formula	system	functional	remark	mean length of the stretching bonds [Å]
hydroxylated α-Al2O3(0001), with 15.3 bridging OH per nm²	band of the O-H stretch of hydrogen-bonded OH bonded to two Al (the lower in wavenumber of 2 such; one mode per cell) at the reacting site after the step O-H* + SiPh(OMe)3 → O-SiPh(OMe)2* + MeOH, 1.4 nm² cell	PBEsol	the product may have lower forms	0.985